[r2SCAN] HfTi3O8 (P2), +3% biaxial strain in the (001) plane: longest O bond length in the first coordination shell = 2.221 Å, ε⊥ (normal to the (001) plane) = -2.492 %
[SevenNet-l3i5+D3(BJ) (machine-learned potential)] NaInBr₄ (P3m1, no. 156): lowest zone-center optical phonon frequency (negative if imaginary) = 40.10 cm^-1